First-principles data

| Compound | Space group | Method | Remark | Formation energy referenced to the P-62m phases of Nb3Hf3GeSi2 and Nb3V3GeSi2 [meV per atom] |
|---|---|---|---|---|
| Nb3HfV2GeSi2 | Amm2 | optPBE-vdW | doubtful: it includes the strain energy of another functional's geometry | 29.92 |